At the HSE06-D3//r2SCAN+rVV10 level, CoCp2 adsorbed on bare In0.5Ga0.5As(110) (molecular adsorption, coverage 0.69 nm⁻²) (remark: the same calculation in r2SCAN+rVV10 missed its lab check; the alloy is an ordered stand-in) shows a binding energy to the surface (negative if bound) of -1.07 eV.
At the LAK on r2SCAN geometries level, InGaZnO4:Sn (R3m) at a doping concentration of 7.7×10²⁰ cm⁻³ (6.25% of Zn replaced) (crystalline, Ga and Zn in distinct layers, ordered neutral dopants, lattice constants fixed at pristine r2SCAN values, SOC neglected) (remark: the same calculation in HSE06 missed its lab check) shows a computed ΔEg (undoped host, same electron density, jellium background) of 0.020 eV, an increase in the absorption threshold energy on adding the same number of electrons to the undoped host in jellium of 1.433 eV, an electron optical mass in the jellium-doped pure host at equal carrier density of 0.496 m0 and a Drude plasma frequency of the pristine host with the same electron concentration and a uniform compensating background of 2.06 eV.
At the transition-state theory with Eckart tunneling on CCSD(T)//ωB97X-D3(BJ) level, the gas-phase protolysis B(CH3)3 + HBr → BBr(CH3)2 + CH4 (remark: the same calculation in ωB97M-V missed its lab check on rates; its basis overbinds saddles with such heavy atoms, so the barrier is probably too low) shows a log₁₀ of the rate coefficient in cm³ molecule⁻¹ s⁻¹ at 100 °C in the high-pressure limit of -23.8, a log₁₀ of the rate coefficient in cm³ molecule⁻¹ s⁻¹ at 200 °C in the high-pressure limit of -21.6, a log₁₀ of the rate coefficient in cm³ molecule⁻¹ s⁻¹ at 300 °C in the high-pressure limit of -20.1 and a log₁₀ of the rate coefficient in cm³ molecule⁻¹ s⁻¹ at 400 °C in the high-pressure limit of -19.0.
At the HSE06 level, a vacant O site near the interface of orthorhombic-phase HfO2(100) on amorphous SiO2 (depth 4.5 Å in o-HfO2 (from interface 1), 3-fold Hf-coordinated site) (remark: one site in one model) shows a net spin moment, q = 0 of 0.00 μ_B and a closest Hf–Hf distance across the vacancy at charge 0 of 3.46 Å.
According to r2SCAN, an O atom (bonded to 4 In at 2.14 to 2.32 Å) in amorphous In2O3 (a-In2O3) (non-defective cell, melt-quench realization 7) (remark: such values missed their lab check; a learned potential made the glass) has a ¹⁷O quadrupolar coupling constant C_Q of 2.36 MHz and an EFG asymmetry parameter η of 0.54.
At the RPBE//rev-vdW-DF2 level, the reaction Ni(CH2CHCH2)(Cp)* → Ni(CH2CHCH2)* + (Cp)* on Si-terminated NiSi2(111) precovered with 5.2 H per nm² (supercell area of 1.15 nm²) (remark: DFT didn't follow the whole path) shows a transition-state energy relative to the adsorbed reactant of 0.48 eV and a transition-state energy relative to the gas-phase reactant of 0.31 eV.
According to r2SCAN, InAs (F-43m) (under a constant hydrostatic pressure of 8 GPa, in shear on (111) along [11-2], other stresses relaxed, stress and strain counted from the hydrostatic state) has a min. phonon freq. (21% shear strain, small-supercell q-points, excl. Γ acoustic modes, imaginary if < 0) of 0.73 THz.
According to RPBE//rev-vdW-DF2, the dissociation of adsorbed MoO2Cl2 into adsorbed MoOCl2 and O on CO-precovered Mo(110) (7.1 CO per nm²) (supercell area of 1.12 nm²) (remark: it may split as it lands; the top lies below the separated reactants or products) has a transition-state energy relative to the adsorbed reactant of -0.02 eV.
According to RPBE + harmonic transition-state theory on rescaled r2SCAN geometries and vibrations, Cl interstitial migration in orthorhombic titanium disilicide (TiSi2) (Cmcm, #63) (path through substitutional Cl formed by Si kick-out, along the minimum-D direction [010]) (remark: not checked against measurements; one hop wasn't confirmed by a DFT saddle, so a barrier may be higher; most of the impurity would be trapped at vacancies, so a measured diffusivity would be lower; reaching this path from the most stable site may cost more) has a log₁₀ D (D in m²/s) at 100 °C of -23.2, a log₁₀ D (D in m²/s) at 400 °C of -15.4, a log₁₀ D (D in m²/s) at 800 °C of -11.8, an activation energy for diffusion from the Arrhenius slope at 400 °C of 1.29 eV and a base-10 logarithm of the Arrhenius prefactor for diffusion in m²/s at 400 °C of -5.7.
At the RPBE//rev-vdW-DF2 level, AlH(CH3)2* → AlH(CH3)* + CH3* on Al-terminated Al3Ta(110) with 17.2 preadsorbed Al atoms/nm² (supercell area of 1.4 nm²) (remark: the barrier may be too high, as the path starts above the reactants' lowest state) shows a transition-state energy relative to the adsorbed reactant of 0.46 eV, a transition-state energy relative to the gas-phase reactant of -0.13 eV and a TS energy shift, covered minus clean surface, gas-referenced of 0.39 eV.
At the r2SCAN ΔSCF on r2SCAN+rVV10 geometries level, a C atom (in C9H24HfN3; bonded to 3 H and C; one of 3 alike) of the adsorbed product of the step O-H* + Hf(NEtMe)4 → O-Hf(NEtMe)3* + HNEtMe on (-111)-oriented monoclinic ZrO2 with a hydroxylated surface holding 2.3 terminal OH, 2.3 bridged OH and 2.3 H2O per square nanometre (surface concentration Γ = 0.75 nm⁻²) (remark: its lab check passed, but had no case like this; the product may have lower forms) shows a binding energy Eb of the carbon 1s level with respect to the vacuum level of the surface without adsorbates (calibrated to one measured line) of 289.50 eV.
At the r2SCAN ΔSCF on r2SCAN+rVV10 geometries level, a W atom (in F5W; bonded to 5 F, and to As of the surface) of the adsorbed product of the step WF6 → WF5* + F* on bare (110) face of GaAs (surface concentration Γ = 0.74 nm⁻²) (remark: not checked against measurements; the product may have lower forms; less sure, as electrons probably drifted into a level that the hole pulls down; less sure for a transition metal in a compound) shows a W 4f7/2 chemical shift referenced to the tungsten atom bonded to 6 F in the free WF6 molecule of -5.64 eV and a final-state component ΔE_final of the W 4f7/2 shift from W bonded to 6 F in WF6 gas of -4.26 eV.
At the r2SCAN+rVV10 level, one Sc atom on suspended single-layer 1H-MoTe2 with one O substituting for Te on the upper side (at its most stable site) (remark: at its deepest site the atom has taken the place of one Mo, which it pushed off) shows a d_min(Sc–Te) of 2.76 Å.
At the DD-PBE0 on HSE06 geometries level, Ca on Al's site next to Zr on Al's site in wurtzite AlN (P63mc) (charge +1, spin 1/2, about C1 symmetry, nucleus: Ca with 5 N at 2.16 to 2.76 Å, part of the defect, 2.19 Å from the atom with the most spin) (remark: the sign means little, as η is near 1) shows a quadrupole coupling constant e²qQ/h of ⁴³Ca of 2.98 MHz.
At the r2SCAN level, a Ga atom (bonded to 4 O; 3.78 Å from the defect) at an O vacancy (charge +2; the missing O was bonded to 1 In and 2 Ga; nearest metals Ga at 2.3 Å, Ga at 2.4 Å, In at 2.6 Å, Zn at 2.8 Å and Ga at 3.1 Å) in amorphous In-Ga-Zn oxide (In:Ga:Zn = 2:3:1) (remark: not checked against measurements; a learned potential made the glass; includes a lasting rearrangement of the glass; without the cell's charged background, about 0.2 eV higher per unit of positive charge; with the core hole its sign may differ) shows a Ga 1s binding energy shift without final-state effects, relative to the Ga average in the defect-free film of -0.08 eV and an initial-state contribution to the Ga 1s binding energy shift, referenced to the same atom with no defect present of -0.07 eV.
According to RPBE on r2SCAN geometries, vacancy-mediated Fe diffusion in orthorhombic dinickel silicide (Ni2Si) (Pnma, #62) (substitutional on the Ni site, paired with a Ni vacancy, b < a < c setting) (remark: not checked against measurements) has an impurity–vacancy binding energy (positive if attractive) of 0.01 eV.
At the LAK with a full core hole on r2SCAN geometries level, an O atom (neighbours Ga at 1.88 Å (which has 4 O), In at 2.13 Å (6 O), In at 2.26 Å (6 O)) in In-Ga-Zn oxide (amorphous, 3:2:1 metal atomic ratio) (undefected host, quenched structure no. 5, broadening width 1 eV, energies corrected to reproduce the experimental peak in ZnO) (remark: such values missed their lab check; a learned potential made the glass) shows an oxygen K-edge XAS onset (0.25 Mb cross-section threshold) of 531.87 eV, an intensity-weighted mean energy of the O K-edge absorption (528–548 eV) of 537.95 eV and an O K-edge XAS peak position (only peak) of 534.1 eV.
At the PBEsol level, substitutional Al_Ti at the coincidence-site interface of C54-structure TiSi2(001) with bcc-Ta(110) (1 solute atom per 1.18 nm², 6:15 surface cell match, 10.7° rotation, Ta strained by 1.6% and 0.2%, a < b < c setting) (remark: not checked against measurements; an idealized interface, with no sites tried inside the Ta) shows an energy change on moving the solute from a substitutional site in bulk TiSi2 to the most stable segregation site of -1.95 eV.
According to PBE0-D3(BJ)/SMD//B3LYP-D4, aqueous-phase Ta–O bond scission in the Ta2O5 cluster model TaO(OH)2-OTaO(OH)2 by HO2⁻ without O–O cleavage in the anion (3 additional explicit water molecules, 1 M etchant, pathway in which the metal first binds the incoming group) (remark: this method missed its lab check; no saddle was found, so a constrained structure stands in for it; includes the metal's uptake of water; the metal may hold too few waters; forms with a further bridge, which can be much lower, were left out) has a G_rel of the 5th TS (Ta-O bond scission, T = 25 °C, referenced to separated reactants) of -81.9 kJ/mol.
According to harmonic transition-state theory on r2SCAN+rVV10//rev-vdW-DF2, the reaction CHNH* → HCN* + H* on Al/Cu-terminated η2-CuAl(001) (axes b < c < a) (remark: the same calculation in rev-vdW-DF2 missed its lab check on barriers) has a log₁₀ of the forward rate constant kf (s⁻¹) at 200 °C of -4.8, a log₁₀ of the forward rate constant kf (s⁻¹) at 300 °C of -1.6, a log₁₀ of the forward rate constant kf (s⁻¹) at 400 °C of 0.6 and a base-10 logarithm of the per-site reverse rate constant in s⁻¹ at 300 °C and unit coverages of 4.4.
According to PBEsol ΔSCF on r2SCAN+rVV10 geometries, an I atom (bonded to Hf, and to 2 Co of the surface; one of 3 alike) of intact adsorbed HfI4 on bare Co(0001) surface (surface concentration Γ = 1.19 nm⁻²) (remark: its lab check passed, but had no case like this) has an I 3d5/2 BE (vs. EF, one-point calibration to experiment) of 619.96 eV.
At the PBEsol ΔSCF on HSE06 geometries level, a Si atom (bonded to 1 P at 2.29 Å and 3 Si at 2.36 to 2.44 Å; bonded to the added P; 1.7 Å into the Si from the interface) at a Si dangling bond (backed by three Si) with P in place of the Si (charge 0; 0.7 Å into the Si from the interface) in a stack of Al2O3 on (001)-oriented Si (remark: atoms' shifts narrowly missed their lab check; one small model of the interface; the frozen core made Si's shifts 12% too large in test molecules) shows a ΔBE (Si 2p, same atom, with defect minus without) of 0.47 eV, an initial-state contribution to the Si 2p core-level shift relative to the same atom without the defect of 0.50 eV and a Si 2p chemical shift due to final-state effects, relative to the same atom in the defect-free system of -0.03 eV.
At the r2SCAN level, an O atom (bonded to 2 Ga and 1 Zn; to 2 Ga and 2 Zn without the defect; 3.00 Å from the defect) at an O vacancy with one H 3.9 Å away (charge -1; as H on metal; the missing O was bonded to 1 Ga and 3 Zn; the metals nearest to the vacant site are Zn at 1.5 Å, Zn at 1.6 Å, Zn at 1.8 Å, Zn at 2.0 Å and Zn at 3.3 Å) in amorphous gallium-zinc oxide (1:2 Ga:Zn) (remark: such values missed their lab check; a learned potential made the glass; metals trap two of the electrons, and in HSE06 such forms are almost never as stable as charge +1) shows a ¹⁷O quadrupolar coupling constant C_Q of 4.73 MHz and an EFG asymmetry parameter η of 0.40.
According to rev-vdW-DF2, SiH2Cl* on Ni/Si-terminated NiSi(111) bearing 1.9 pre-adsorbed N,N′-dimethylacetamidinate (Me-amd) ligands per nm² (1.54 nm² cell, Me-amd: N,N'-dimethylacetamidinate) (remark: this method missed its lab check on clean surfaces; the layer rearranges into a higher form than its reference, and a lower one may exist; the search may have missed a lower arrangement of the layer; the clean surface's cell may differ in width) has an adsorption energy relative to that on the clean surface (positive = destabilized) of 0.00 eV.
According to r2SCAN, θ-CuAl2 symmetric tilt grain boundary (112)[1-10] with substitutional S on Cu sites (1.21 solutes per nm² of boundary) (remark: not checked against measurements; may include another fault beside the boundary; a lower structure may exist) has a ΔE_seg, most stable site, referenced to the like site in bulk CuAl2 (negative for binding) of -0.99 eV.
At the r2SCAN+rVV10 level, the band of the N-H stretch of hydrogen-bonded NH bonded to two Si (the higher in wavenumber of 2 such; one mode per cell) at the reacting site after the step N-H* + SiCl4 → N-SiCl3* + HCl on β-Si3N4(0001) surface terminated with 6.0 NH2 and 6.0 NH per nm² (1.5 nm² surface cell) (remark: such values missed their lab check in r2SCAN+rVV10; the product may have lower forms) shows a harmonic frequency of 3288 cm-1 and an ω_harm (D in place of H) of 2402 cm-1.
According to r2SCAN, an O atom (bonded to 3 In; 2.99 Å from the defect) at an O vacancy (charge 0; the missing O was bonded to 4 In; nearest metals In at 1.9 Å, In at 2.3 Å, In at 2.5 Å, In at 2.7 Å and Zn at 3.1 Å) in amorphous indium-zinc oxide (5:1 In:Zn) (remark: not checked against measurements; a learned potential made the glass; it may ionize in a larger cell; with the core hole its sign may differ) has an O 1s binding energy shift without final-state effects, relative to the O average in the defect-free film of 0.05 eV and an initial-state contribution to the O 1s binding energy shift, referenced to the same atom with no defect present of 0.21 eV.
According to r2SCAN on HSE06 geometries, the F–F complex (F(O)–F(O)) in ordered Hf0.5Zr0.5O2 (Pc, #7) (polar orthorhombic phase, Hf and Zr in alternate (001) planes, charge +1, spin 1/2, on the O site with 1 Hf and 2 Zr at a mean 2.11 Å and the O site with 2 Hf and 1 Zr at a mean 2.11 Å, about C1 symmetry, nucleus: O with 2 Hf at 2.02 to 2.15 Å and 1 Zr at 2.14 Å, 3.52 Å from the atom with the most spin) (remark: this charge is never the stable one) has an e²qQ/h for ¹⁷O of 1.62 MHz and a spin-up minus spin-down electron count in the atom's Voronoi cell of 0.040 electrons.
At the PBEsol level, the band of the C-C stretch of CH bonded to two C and Ru (mixed with the bend of CH bonded to two C and two Ru; the 2nd highest in wavenumber of 4 such; one mode per cell) at the reacting site after the step RuCp2 → C10H9Ru* + H* (RuCp2 dissociates at a C-H bond of a ring) on bare Ru(0001) (1.0 nm² cell) (remark: the product may have lower forms) shows an average interatomic distance in the bonds that stretch of 1.439 Å.
According to HSE06 on r2SCAN geometries, an O atom (bonded to 1 Ga and 3 Zn at 1.89 to 2.13 Å) in In-Ga-Zn oxide (amorphous, 1:3:2 metal atomic ratio) (non-defective cell, melt-quench realization 6) (remark: such values missed their lab check; a learned potential made the glass; the sign means little, as η is near 1) has a ¹⁷O quadrupolar coupling constant C_Q of -2.85 MHz.
According to LAK on r2SCAN geometries, a Zn atom (bonded to 4 O; 3.39 Å from the defect) at an O vacancy (charge 0; the missing O was bonded to 2 Ga and 1 Zn; nearest metals Ga at 1.5 Å, Ga at 1.5 Å, Zn at 2.1 Å, Zn at 3.0 Å and Zn at 3.4 Å) in amorphous gallium-zinc oxide (1:5 Ga:Zn) (remark: such values missed their lab check; a learned potential made the glass; the sign means little, as η is near 1) has a nuclear quadrupole coupling constant C_Q of ⁶⁷Zn of 17.8 MHz.
According to ωB97M-V/C-PCM//B3LYP-D4, the aqueous cleavage of the Si-H bond of SiH(SiH3)(OH)-H (a cluster model of silicon) by water (3 further explicit waters, in pure water, associative path) (remark: this method missed its lab check; in ωB97M-V/SMD it lies below a neighboring minimum, so is no barrier from that side) has a free energy of activation from the separated reactants to the first transition state at 25 °C (Si–O bond formation with 2 hydrogen transfers) of 98.1 kJ/mol.